Within DFT (r2SCAN), triclinic Ga8PGeAs5Sb (space group P1) (closely spaced dopants) (remark: doubtful: the reference from which the result counts may be unsound) is found to have a binding energy Eb of the defect pair (negative for attraction) of 0.029 eV.

Ga substituting for Ca in scheelite-type CaMoO4 (space group I41/a) (1 in 4) was studied in DFT (PBEsol), where its lattice parameter a equals 5.166 Å, its unit-cell edge length c equals 11.34 Å, its average distance from the dopant site to its 8 nearest neighbors equals 2.436 Å and its relative variation of the volume per atom equals -1.210 %.